Computed values

hexagonal Al₁₂O₁₇(101̄4) slab [P6₃mc] by r2SCAN (remark: may be polar) -> E_surf 1.62 J/m²